DFT results

When a C atom (in CH3In; bonded to 3 H and In) of the adsorbed product of the step InMe2* → InMe* + Me* (earlier: InMe3 dissociates at its bond to Me) on bare Ge(100), with buckled dimers (p(2×2)) (coverage 0.78 per nm²) is calculated with r2SCAN+rVV10 (remark: the product may have lower forms), the C-H bond distance is 1.09 angstrom, the C-In bond distance is 2.17 angstrom and the perpendicular height above the outermost heavy atom of the adsorbate-free substrate is 2.3 angstrom.
When vanadium (V, which isn't a vacancy) on Si's site next to interstitial F in 4H-SiC (P63mc) (4H polytype, charge +1, spin 1/2, on the quasi-cubic site of Si, about C1 symmetry) is calculated with r2SCAN on HSE06 geometries, the integrated spin density summed over all C sites is 0.02 electrons, the integrated spin density summed over all F sites is 0.02 electrons, the integrated spin density summed over all Si sites is 0.06 electrons and the integrated spin density summed over all V sites is 0.90 electrons.
When aqueous [Ga(C8H4O4)(H2O)4]⁺ (octahedral, singlet, ligand bound by 2 carboxyl O; ligand, in any protonation state: phthalate) is calculated with B3LYP-D4/C-PCM with no outer waters, the Ga–O coordination distance for the bound carboxyl group is 1.914 angstrom, the shortest Ga–O(water) distance is 2.032 angstrom and the Ga–H2O bond length (max) is 2.041 angstrom.
When the reaction Ru(MeCp)2* + O* → Ru(cyclo[C(CH2)CHCHCHCH])(MeCp)* + OH* on Ru(0001) precovered with 7.5 O per nm² (lateral cell area: 1.59 nm²) is calculated with harmonic transition-state theory on r2SCAN+rVV10//rev-vdW-DF2 (remark: the same calculation in rev-vdW-DF2 missed its lab check on clean surfaces' barriers; may be too fast, as any rise to the separated fragments isn't counted), the log10 of the forward rate constant in s⁻¹ at 200 °C, per site at unit coverages is -4.2, the log10 of the forward rate constant in s⁻¹ at 300 °C, per site at unit coverages is -1.2 and the log10 of the forward rate constant in s⁻¹ at 400 °C, per site at unit coverages is 1.0.
When the band of the bend of SiH bonded to three Si (4 modes per cell) at the reacting site before the step H* + H* → H2(g) (at the two atoms of one dimer (Si-H and Si-H)) on otherwise clean Si(001)-2×1 (2.4 nm² cell) is calculated with r2SCAN+rVV10 (remark: not checked against measurements), the IIR per cell (E ⊥ surface) is 0.3 km/mol.
When an O atom (bonded to 2 In and 1 Ga; 3.78 Å from the defect) at an O vacancy (charge 0; the missing O was bonded to 2 In, 1 Ga and 1 Zn; nearest metals In at 1.7 Å, Ga at 1.8 Å, Zn at 2.2 Å, In at 2.4 Å and In at 3.4 Å) in amorphous In-Ga-Zn-O (In:Ga:Zn = 3:2:1) is calculated with HSE06 on r2SCAN geometries (remark: such values missed their lab check; a learned potential made the glass), the ¹⁷O quadrupolar coupling constant C_Q is 5.13 MHz.
We ran HISS on an O vacancy near the interface of HfO2/SiO2 on Si(001) (a-SiO2, 0.1 Å from interface 1 = upper Si(001) surface in contact with SiO2) (remark: one site in one model; one charge is only metastable; the same calculation in HSE06 missed its lab check) and found that its Fermi energy relative to the Si VBM at which charge states 0 and -1 are equally stable is 3.49 eV, its Fermi energy relative to the Si VBM at which charge states 0 and -2 are equally stable is 2.69 eV and its Fermi energy relative to the Si VBM at which charge states -1 and -2 are equally stable is 1.89 eV.
When the band of the umbrella of CH3 bonded to Si (3 modes per cell) at the reacting site before the step O-SiMe3* + [AlMe2(OiPr)]2 → O-Al2Me3(OiPr)2* + SiMe4 (earlier: SiMe3(NMe2) binds at O-H and loses NMe2 as HNMe2) on α-cristobalite SiO2(101) surface with 4.9 single silanol groups per nm² (A_cell = 1.6 nm²) is calculated with PBEsol (remark: not checked against measurements), the IIR per cell (E ⊥ surface) is 20 km/mol.
We ran HSE06 on interstitial O near the Si(001)/HfO2 interface (0.5 Å into the amorphous HfO2 from interface 1, the upper (001) face of Si against HfO2, bonded to 1 Hf + 2 Si at charge 0, bonded to 1 Hf + 1 Si at charge -2) (remark: one site in one model; one charge is only metastable; includes a wider rearrangement of the stack; the defect moves or rebonds away from this site; not converged with the cell's size; this method missed its lab check; includes rebonding) and found that its ΔQ (0/-2) is 28.9 amu^½ Å.
When an O atom (bonded to 2 In, 1 Ga and 1 Zn at 1.85 to 2.25 Å) in amorphous In-Ga-Zn oxide (In:Ga:Zn = 3:1:1) (defect-free, quenched sample 8) is calculated with HSE06 on r2SCAN geometries (remark: such values missed their lab check; a learned potential made the glass), the ¹⁷O quadrupolar coupling constant C_Q is 2.78 MHz.
We ran PBEsol on the band of the scissor of NH2 bonded to Si (6 modes per cell) at the reacting site before the step N-H* + HfBr4 → N-HfBr3* + HBr on β-Si3N4(0001) with 6.0 NH2/nm² and 6.0 NH/nm² (A_cell = 1.5 nm²) (remark: not checked against measurements) and found that its IIR per cell (E ⊥ surface) is 180 km/mol.
When an In atom (bonded to 5 O at 2.12 to 2.22 Å) (the higher in coupling of 2 such) in amorphous InGaO_x (In/Ga = 3/1) (non-defective cell, melt-quench realization 8) is calculated with r2SCAN (remark: such values missed their lab check, which had only other elements; a learned potential made the glass), the quadrupole coupling constant C_Q of ¹¹⁵In is -130 MHz and the electric field gradient asymmetry parameter is 0.72.
When platinum diffusion by exchange with a vacancy in Nb4N3 (I4/mmm, No. 139) (at a Nb lattice site with a paired Nb vacancy, rich limits bounded by the pure elements or by spontaneously forming vacancies, no competing compounds included) is calculated with optB86b-vdW on r2SCAN geometries (remark: the same calculation in r2SCAN missed its lab check; diffusion in real samples may be far faster), the Ea for diffusion, equilibrium cv, Nb-rich is 4.96 eV and the Ea for diffusion, equilibrium cv, N-rich is 2.95 eV.
When a CuInP2S6-type monolayer of AgGaP2Se6 (in a form with no polar shift, on its own relaxed lattice) is calculated with PBEsol (remark: not checked against measurements; it has no polar well), the E_rel (reference: polar phase) is 0.0 meV per 10-atom cell.
We ran r2SCAN+rVV10 on a magnesium adatom on tantalum (110) and found that its nearest-neighbour distance to Ta at the saddle point for the most facile hop is 2.84 angstrom, its adatom height at the transition state of the easiest hop, relative to the clean surface's outermost atom is 2.38 angstrom, its q_Bader at the saddle point of the easiest hop is 0.98 e and its abs(μ_spin) on the adatom (Hirshfeld, easiest-hop saddle) is 0.00 μ_B.
When CCC* on Al/Cu-terminated η2-CuAl(001), Miller indices in the b < c < a setting is calculated with r2SCAN+rVV10//rev-vdW-DF2 (remark: the same calculation in rev-vdW-DF2 missed its lab check), the formation energy w.r.t. CH4(g) + H2(g) is 7.20 eV.